DFT results

At the r²SCAN level, C₅Nb₅Zr (C2/m, No. 12) shows a volume of 12.4 Å³ per atom.